DFT results

V6CN2 (P-31m) by SevenNet-0 (machine-learned potential) → bulk modulus 293 GPa
CdZn4SeTe4 (R3m) by PET-MAD-S 1.6 (machine-learned potential) → shear modulus (Hill average) 22.15 GPa, Young's modulus (Hill average) 57.28 GPa, elastic constant C11 78.36 GPa, elastic constant C12 30.06 GPa, elastic constant C13 26.91 GPa, elastic constant C33 91.69 GPa
VPd7 (I4/mmm), +2% uniaxial strain along [110] by PBEsol (remark: without LO-TO splitting) → top optical phonon 231 cm⁻¹
BaSrZnF6 (Imm2) by DD-RSH-CAM → computed band gap 10.9 eV
InPCl6 (P312) by vdW-DF-cx → mean electron mass 0.76 electron masses
NaLiCdO2 (C2/m), +2.25% biaxial strain in the (001) plane by PBEsol → energy relative to the unstrained cell 4.759 meV/atom, mean in-plane stress, positive in tension 2.520 GPa
Cu3AsS4 (P-43m), +1.6% biaxial strain in the (001) plane by HSE06 (remark: doubtful) → computed band gap 0.4 eV [experimental value: unstrained Cu3AsS4 (phase not stated): band gap = 1.24 eV (298 K)]
Sc2S3 (R-3c) by r²SCAN+D3(BJ)-ATM → computed smallest direct gap 2.061 eV [experimental value: Sc2S3 (Fddd): band gap = 2.8 eV]
Al2AsSb (P3m1) by PBEsol → lattice constant a 4.177 Å, lattice constant c 6.889 Å, density 3.999 g/cm³, mean distance to the nearest neighbour 2.521 Å
trigonal BaSi2, -1.5% biaxial strain in the (11-20) plane by WC → density of states within about 0.2 eV of the Fermi level 0.347 states/eV per atom
MgCaTe2 (P4/mmm) by PET-OMAD-S+D3(BJ) (machine-learned potential) → lowest optical phonon at the zone centre (negative if imaginary) 37.87 cm⁻¹
Li2AuBr (Fm-3m) by HSEsol → computed band gap 0.5 eV
La2SbSe (R-3m) by vdW-DF3-opt1 → density of states within about 0.2 eV of the Fermi level 0.442 states/eV per atom, mean Fermi velocity 5.660 10⁵ m/s
CsNdO2 (R-3m), at 4 GPa by PBEsol (remark: doubtful: the run may have ended in a false, metastable or unconverged electronic or spin state; without LO-TO splitting) → top optical phonon 426 cm⁻¹
SnHgS2 (R3m) by HSE06 → computed smallest direct gap 1.321 eV
Cs4Mg2Cd2As3P (Fmm2) by HSE06 → computed band gap 1.3 eV
Rb2Zn2OSeS (Cm) by GAM → hole mass (harmonic mean over directions) 0.775 m_e, highest zone-centre vibration of the computed cell 594.6 cm⁻¹
RbNaAg2Te2 (P-3m1) by PBEsol → lowest optical phonon at the zone centre (negative if imaginary) 32.05 cm⁻¹
In3AlBi4 (R3m) by r²SCAN → density 6.783 g/cm³, mean distance to the nearest neighbour 2.859 Å, lattice constant a 4.711 Å, lattice constant c 46.14 Å, mean distance from the Bi site to its 4 nearest neighbours 2.885 Å
GeNbSi2C3Sn (Cm) by HSE06 → lowest optical phonon at the zone centre (negative if imaginary) 125.8 cm⁻¹
Ga3AlP2Sb2 (Cmm2), +1.5% uniaxial strain along [001] by SevenNet-0 (machine-learned potential) → lowest optical phonon at the zone centre (negative if imaginary) 62.83 cm⁻¹
Ba3PtO4 (I4/mmm) by WC (remark: doubtful: it includes the strain energy of another functional's geometry) → energy of formation -2.1 eV per atom
Cs3TeF (Pm-3m) by HSE06 → computed smallest direct gap 2.954 eV
CaNi3Zn2 (P6/mmm) by PBEsol → volume 14 Å³ per atom
AlB2-type HfB2 (P6/mmm), -1.5% uniaxial strain along [11-20] by r²SCAN → lattice constant a 3.126 Å, lattice constant c 3.494 Å, density 11.33 g/cm³, mean distance to the nearest neighbour 2.027 Å, shortest distance from B to its first shell of neighbours 1.790 Å, longest distance from B to its first shell of neighbours 1.813 Å [experimental value: unstrained HfB2 (C32, P6/mmm): a = 3.14, c = 3.47 Å; unstrained HfB2 (P6/mmm): density = 11.2 g/cm³ (ceramic, bulk density)]
4H-SiC, -1.5% biaxial strain in the (11-20) plane, other dimensions held by HSE06 → computed band gap 3.1 eV [experimental value: unstrained SiC (4H, P63mc): band gap = 3.3 eV]
HfTiRu2 (Fm-3m), +2.4% biaxial strain in the (001) plane by HSE06 (remark: without LO-TO splitting) → top optical phonon 239 cm⁻¹
Ga2AlP2As (P-3m1), at 4.5 GPa by HSE06 → lowest optical phonon at the zone centre (negative if imaginary) 83.50 cm⁻¹
SbNTe (P21/c), +2% biaxial strain in the (001) plane by HSE06+D3(BJ) → computed band gap 1.1 eV
Ag4InSn3Sb4 (Pm) by PBEsol → density 8.321 g/cm³, mean distance to the nearest neighbour 2.937 Å, β of the conventional cell 90.01 °, mean distance from In to its 15 nearest neighbours 3.403 Å, mean distance from Sn to its 15 nearest neighbours 3.408 Å
MgHgZnTe3 (Pmm2) by PET-OMat-S (machine-learned potential) → energy of formation -0.5 eV per atom
BTe (P-3m1) by HSE06+D3(BJ) → computed smallest direct gap 3.372 eV